First-principles data

Mg and Si co-doped wurtzite GaN (25% and 25% of cation sites, respectively), unstressed, disorder represented by a single Ga24Mg12Si12N48 quasirandom cell by r²SCAN+rVV10 => mean net Bader charge of Ga 1.66 e, mean net Bader charge of Mg 1.70 e, mean net Bader charge of Si 3.14 e, mean net Bader charge of N -2.04 e